## Sc$_{3}$Au$_{2}$AlZn$_{3}$ [Cm, no. 8]
MACE-MPA-0 (machine-learned potential) results
VRH shear modulus G: 39.26 GPa
E$_{Hill}$: 101.7 GPa
highest Γ-point phonon frequency of the simulation cell: 296.0 cm-1
ν$_{H}$: 0.295
isotropic aggregate V$_{P}$: 4.212 km/s
polycrystalline shear wave velocity: 2.270 km/s